| crystal | symmetry | system | theory | remark | result |
|---|---|---|---|---|---|
| β-Ga2O3(-201) slab in vacuum (6 cation layers, bulk space group C2/m) | - | indexed on a 12.2 × 3.0 × 5.8 Å cell, 2×1 cell, with 1 × (3 O replaced by 2 N) on each face per 45 Å² cell | r²SCAN+rVV10 | not checked against measurements | surface energy (mean of both faces, relative to the crystal and free NH3 and H2O at 0 K) 2.70 J/m²; energy relative to the bulk β (C2/m) phase and free NH3 and H2O at 0 K 630.5 meV per cation; energy change from the bare film (per 3 O replaced by 2 N, taking up NH3 and giving off H2O, negative if favorable) 3.952 eV; magnitude of the difference between its faces' vacuum levels 0.00 eV; change in ionisation energy from the bare film (from the bulk band edge, mean of both faces) -0.78 eV |
| W(110) with adsorbed C6H6 | - | - | RPBE//rev-vdW-DF2 | the same calculation in rev-vdW-DF2 missed its lab check | adsorption energy (negative if bound) -0.97 eV; formation energy (against CH4(g) and H2(g)) 6.02 eV |
| CH3CH(CH3)CH3 adsorbed on TiN(100) exposing both N and Ti atoms | - | - | rev-vdW-DF2 | - | zero-point energy change on adsorption 0 eV; net Bader charge on the adsorbate -0.04 e; work function change on adsorption (one adsorbate per 1.07 nm²) -0.19 eV; highest harmonic wavenumber of the adsorbate 3001 cm-1 |
| the reaction AlHCl2* → AlHCl* + Cl* on Al3Ta(110) | - | - | non-spin-polarized r²SCAN+rVV10//rev-vdW-DF2 in VASP | the same calculation in rev-vdW-DF2 missed its lab check; these minima needn't be the lowest | forward barrier from the local minimum just before the transition state 0.606 eV; reverse barrier from the local minimum just after the transition state 0.013 eV |
| HZO | Pc, No. 7 | platinum at an interstitial site, ordered phase of the alloy, lowest-energy point on the hopping path | r²SCAN | a rival form or path lies close; not checked against measurements | lowest principal value of the elastic dipole (positive if it expands the crystal) (charge 0) 23.2 eV; middle principal value of the elastic dipole (positive if it expands the crystal) (charge 0) 30.2 eV; highest principal value of the elastic dipole (positive if it expands the crystal) (charge 0) 35.7 eV |
| Si DB with three Si nearest neighbours near the interface of Si(001)/SiO2/HfO2 | - | 0.4 Å into the Si from interface 1, the upper (001) face of Si against SiO2, total charge +1, reaction: Si-H + H on an anion → bare Si + H2 | HSE06 + transition-state theory with a kT/h prefactor | one path at one site in one model; the reactants have a lower arrangement; this method missed its lab check | log10 of the zero-point-corrected forward rate per second (at 125 °C) 0.4; log10 of the zero-point-corrected forward rate per second (at 400 °C) 5.7 |
| gaseous NiCl(NH2) | - | name: amidochloronickel | PBE0-D3(BJ)//ωB97X-D3(BJ) | not checked against measurements | vertical ionization energy 9.62 eV; vertical electron affinity 1.85 eV; adiabatic electron affinity 1.89 eV; anion vertical detachment energy 1.94 eV |
| α-cristobalite SiO2(101) slab with single (Q3) silanols at a coverage of 4.9 nm⁻² | - | C atom (in C3H9O3Si; bonded to 3 H and Si; one of 2 alike) of the adsorbed product of the step O-SiMe3* + O3 → O-SiMe2(CH2-OOOH)* (earlier: SiMe3(NMe2) binds at O-H and loses NMe2 as HNMe2), surface coverage 0.61 nm⁻² | r²SCAN ΔSCF on r²SCAN+rVV10 geometries | its lab check passed, but had no case like this; the product may have lower forms | core-level C 1s binding energy (from the vacuum level of the adsorbate-free surface, calibrated to one measured line) 289.70 eV |
| formation of HCl* and Zn* from ZnCl* and H* on Co(0001) | - | - | RPBE//rev-vdW-DF2 | this method puts whole depositions too far uphill | reaction energy (each species adsorbed separately) 1.74 eV |
| Al(EtCp)I adsorbed on Al/Co-terminated CoAl(110) | - | - | rev-vdW-DF2 | - | shortest bond from adsorbate Al to surface Co 2.42 Å; shortest bond from adsorbate Al to surface Al 2.53 Å; shortest bond from adsorbate C to surface Co 2.08 Å; shortest bond from adsorbate C to surface Al 2.29 Å; longest C-C bond length within the adsorbate 1.54 Å; Al-C bond length within the adsorbate 2.20 Å |
| a-HfO2 with an OH site density of 6.7 sites/nm² | - | reaction O-H* + Hf(OtBu)4 → O-Hf(OtBu)3* + tBuOH (Hf(OtBu)4 = tetrakis(tert-butoxo)hafnium) at a full inhibitor layer of acetylacetone (enol) (bound by Hacac + OH* → C5H7O2* + H2O; 3.3 per nm²), less one molecule per cell,, surface cell area 1.19 nm², p = 10 Pa | transition-state theory on HSE06-D3(BJ)//r²SCAN+rVV10 | not checked against measurements; a surface atom is drawn up, over an unknown barrier; an unconfirmed saddle; crowded by its periodic images; one patch of a glass that a learned potential made; with estimated vibrations | log10 of the net rate per site in s⁻¹, ignoring competing reactions (150 °C) -20.8; log10 of the net rate per site in s⁻¹, ignoring competing reactions (250 °C) -18.4; log10 of the net rate per site in s⁻¹, ignoring competing reactions (350 °C) -16.8 |
| dimerized Ge(100) (2×1) fully covered by OH/H pairs, one per dimer, with the OH groups in line along one side of the row | - | surface O atom (bonded to Ge, and to Si of the adsorbate; level with the adsorbate-free surface's top heavy atom) beside the adsorbed product of the step O-H* + SiMe3(NMe2) → O-SiMe3* + HNMe2, surface coverage 0.78 nm⁻² | r²SCAN+rVV10 | the product may have lower forms | bond length O-Ge 1.79 Å; bond length O-Si (to the adsorbate) 1.66 Å |
| silicon | - | germanium at an interstitial site, net magnetization 0 μB (q = +2), 1 μB (q = +1) | r²SCAN + one-dimensional multiphonon theory with HSE06 coupling | one charge is never the lowest (negative U); other routes probably dominate; such values missed their lab check badly, and real capture can be far faster | direct multiphonon capture cross-section at 300 K (hole capture at charge +1) 1.7e-18 cm² |
| an isolated pair of neutral Sr and Pb atoms | - | lowest electronic state found, relative to the separate atoms | scalar-relativistic PBE0 | not checked against measurements | interaction energy (0.35 Å apart) 10551.6 eV; interaction energy (0.4 Å apart) 7281.9 eV; interaction energy (0.45 Å apart) 5112.0 eV; interaction energy (0.5 Å apart) 3652.9 eV; interaction energy (0.6 Å apart) 2006.2 eV; interaction energy (0.7 Å apart) 1184.4 eV |
| gas-phase dissociative electron attachment e⁻ + AlMe2(OiPr) → AlMe2⁻ + OiPr | - | - | r²SCAN-D4//ωB97X-D3(BJ) | not checked against measurements | thermochemical threshold energy at 0 K 4.08 eV |
| amorphous In-Zn oxide (In:Zn = 1:3) | - | Zn atom (bonded to 4 O; 2.92 Å from the defect) at an O vacancy (charge 0; the missing O was bonded to 2 In and 2 Zn; nearest metals Zn at 1.6 Å, Zn at 1.8 Å, In at 1.9 Å, In at 2.8 Å and Zn at 2.9 Å) | LAK on r²SCAN geometries | such values missed their lab check; a learned potential made the glass | quadrupole coupling C_Q of ⁶⁷Zn 35.4 MHz |
| Si(CH3)3–OSiH3 + H2SO4 (aqueous Si–O cleavage, low-k organosilicate cluster model) | - | 3 additional explicit water molecules, 1 M preassociated etchant, direct pathway without adduct formation | ωB97M-V/SMD//B3LYP-D4 | this method missed its lab check | Gibbs energy barrier at 25 °C (largest rise from the reactants or any minimum reached first) 88.1 kJ/mol; log10 of the Eyring rate per bond in s⁻¹ (25 °C, 1 mol/L of preassociated etchant) -2.6 |
| amorphous InGaZnO4 surface bearing 6.9 OH groups per nm² | - | reaction O-H* + WF6 → O-WF5* + HF (first ligand exchange), 1.16 nm² slab cell | r²SCAN+rVV10 | this method missed its lab check on barriers; a lower path may exist; one patch of a glass that a learned potential made; other bonds change too | activation barrier (from the adsorbed state) 0.42 eV; transition-state energy (relative to the separated reactants) -1.40 eV; reverse barrier (from the adsorbed products) 0.31 eV; overall barrier (largest rise from any state to a later one, desorption included) 0.98 eV |
| gas-phase dissociative electron attachment e⁻ + PH2(tBu) → PH(tBu)⁻ + H | - | - | CCSD(T)//ωB97X-D3(BJ) | not checked against measurements | thermochemical threshold energy at 0 K 2.33 eV |
| amorphous In-Ga-Zn oxide (In:Ga:Zn = 10:1:1) | - | Zn atom (bonded to 5 O at 1.94 to 2.30 Å), defect-free, quenched sample 3 | LAK on r²SCAN geometries | such values missed their lab check; a learned potential made the glass | quadrupole coupling C_Q of ⁶⁷Zn 17.8 MHz |
| MgF2(110) surface | - | ligand transfer F* + SiHCl(CH3)2 → Cl* + SiHF(CH3)2, which hands Cl to a top Mg atom (originally bonded to 5 F), lateral cell area of 1.58 nm² | ωB97M-V//r²SCAN+rVV10 | not checked against measurements; the ligand ends on another atom | reaction energy (from the separated reactants to the separated products) -0.06 eV; desorption energy of the gaseous product 0.57 eV |
| gas-phase dissociation InMe(NEtMe) → In(NEtMe) + CH3 | - | - | CCSD(T)//ωB97X-D3(BJ) | not checked against measurements | bond dissociation energy at 0 K 0.74 eV |
| gas-phase ion-pair dissociation e⁻ + WSCl3 → WCl3⁺ + S⁻ + e⁻ | - | - | CCSD(T)//ωB97X-D3(BJ) | not checked against measurements; some of this molecule's thresholds have a large triples correction; a ground state's spin is unsure | thermochemical threshold energy at 0 K 11.17 eV |
| reaction Cu(acac)2* + O* → Cu(acac)* + CH3C(O)2CHC(CH3)O* on Cu(111) | - | acac: acetylacetonate | harmonic transition-state theory on optB88-vdW//rev-vdW-DF2 | the same calculation in rev-vdW-DF2 missed its lab check on barriers; the saddle is only one stage's, and another may be higher; DFT didn't follow the whole path | log10 of the forward rate constant in s⁻¹ (200 °C, per site at unit coverages) 1.7; log10 of the forward rate constant in s⁻¹ (300 °C, per site at unit coverages) 3.3; log10 of the forward rate constant in s⁻¹ (400 °C, per site at unit coverages) 4.3; log10 of the backward rate constant in s⁻¹ (300 °C, per site at unit coverages) 8.1 |
| bare molybdenum(110) | - | reaction [C4H9S]* + InMe3 → Me* + [C4H9S]InMe2* (InMe3 = trimethylindium) at a full inhibitor layer of butanethiol (bound by BuSH → C4H9S* + ½ H2; 5.9 per nm²), less one molecule per cell,, surface cell area 1.54 nm², p = 10 Pa | transition-state theory on rev-vdW-DF2//r²SCAN+rVV10 | not checked against measurements; from a constrained structure, not a true saddle; other bonds change too; the product can fall back, so it assumes a further step that takes 1 s; the separated products may be too high; with estimated vibrations | log10 of the net rate per site in s⁻¹, ignoring competing reactions (150 °C) -7.0; log10 of the net rate per site in s⁻¹, ignoring competing reactions (250 °C) -8.5; log10 of the net rate per site in s⁻¹, ignoring competing reactions (350 °C) -9.5 |
| indium arsenide | - | arsenic-site nitrogen | r²SCAN+rVV10 with HSE06 band edges | this method missed its lab check | only stable charge 0.00 e |
| neutral He atom interacting with a neutral V atom in vacuum | - | state: lowest found, energy reference: free atoms | scalar-relativistic Hartree-Fock | not checked against measurements | interaction energy (0.6 Å apart) 77.34 eV; interaction energy (0.7 Å apart) 49.41 eV; interaction energy (0.8 Å apart) 32.61 eV; interaction energy (0.9 Å apart) 21.59 eV; interaction energy (1 Å apart) 14.18 eV; interaction energy (1.1 Å apart) 9.279 eV |
| ionizing collision of an electron with a free CF3CF2CH3 molecule producing CH3CF2CF2 + F⁺ + 2e | - | parent molecule: 1,1,1,2,2-pentafluoropropane | ωB97M-V//ωB97X-D3(BJ) | - | thermochemical threshold energy at 0 K 22.85 eV |
| neutral Si atom interacting with a neutral S atom in vacuum | - | lowest-energy state found, μ > 0 for S(δ+) polarity | scalar-relativistic r²SCAN | - | dipole moment (0.4 Å apart) -1.80 D; dipole moment (0.45 Å apart) -0.42 D; dipole moment (0.5 Å apart) -0.38 D; dipole moment (0.6 Å apart) 0.70 D; dipole moment (0.7 Å apart) 0.96 D; dipole moment (0.8 Å apart) 1.20 D |
| the gas-phase reaction GaMe2(Me-amd) → GaMe(Me-amd) + Me | - | Me-amd: N,N'-dimethylacetamidinato | PBE0-D3(BJ) | not checked against measurements | bond dissociation enthalpy at 298 K 315.5 kJ/mol; reaction entropy at 298 K and 1 bar 162 J/(mol K) |
| an O vacancy near the interface of amorphous Al2O3 on amorphous InGa3Zn2O8 | - | 3.9 Å into the amorphous InGa3Zn2O8 from interface 2, at a site bonded to 2 Ga + 1 Zn | TASK | one site in one model; a lower structure may be missing; the same calculation in HSE06 missed its lab check | effective correlation energy U (charge +1) -1.23 eV |
| amorphous Ga-Zn oxide (Ga:Zn = 1:2) | - | O atom (bonded to 3 Zn; 3.43 Å from the defect) at an O vacancy (charge +2; the missing O was bonded to 1 Ga and 2 Zn; nearest metals Zn at 2.1 Å, Ga at 2.5 Å, Zn at 2.5 Å, Ga at 2.6 Å and Ga at 3.7 Å) | r²SCAN | not checked against measurements; a learned potential made the glass; without the cell's charged background, about 0.2 eV higher per unit of positive charge; with the core hole its sign may differ | initial-state O 1s binding-energy shift (relative to its element's mean in the defect-free film) -0.93 eV; initial-state O 1s binding-energy shift (relative to the same atom without the defect) -0.03 eV |